Simulation summary

1. Si3H8 adsorbate on the NiSi(111) slab with mixed Ni–Si termination and a pre-existing adlayer of 1.7 CH2CHCH2 units per nm², 1.16 nm² cell: r²SCAN+rVV10//rev-vdW-DF2 (remark: the same calculation in rev-vdW-DF2 missed its lab check on clean surfaces; an adsorbed state may be short-lived) E_ads − E_ads(clean surface), positive if weaker 0.02 eV
2. bare In0.5Ga0.5As(110), Cl atom (in Cl5Si2; bonded to Si; one of 5 alike) of reacted Si2Cl6 (split into Cl5Si2 (on As) and Cl (on Ga)), coverage 0.69 per nm²: HSE06 ΔSCF on r²SCAN+rVV10 geometries (remark: its lab check passed, but had no case like this; the alloy is an ordered stand-in; other products may be lower) E_B(Cl 2p3/2) (adsorbate-free surface E_vac = 0, calibrated to one experimental line) 205.14 eV
3. breakdown of CHC already adsorbed on Al-terminated Ni2Al3(10-11) into CH* and adsorbed C: harmonic transition-state theory on optB88-vdW//rev-vdW-DF2 (remark: the same calculation in rev-vdW-DF2 missed its lab check on barriers) lg(k_fwd/s⁻¹) at 200 °C -1.7, lg(k_fwd/s⁻¹) at 300 °C 0.8, lg(k_fwd/s⁻¹) at 400 °C 2.7, log10(k_rev/s⁻¹) at 300 °C, per site at unit coverages -13.0
4. Cu_3 on clean Si(100)-p(2×2) with buckled dimers, lowest form found, unreacted with the surface: DFT (PBEsol) (remark: the same calculation in r2SCAN+rVV10 missed its lab check; may include a change of the surface itself; an atom lies within the surface; includes the cost of raising sunken adatoms to the surface; the intact adatom is only metastable) average adatom–adatom binding energy per atom of the cluster, isolated-adatom reference (positive = attractive) -0.25 eV, reaction energy for cluster(N) → cluster(N−1) + isolated adatom, all adsorbed 0.01 eV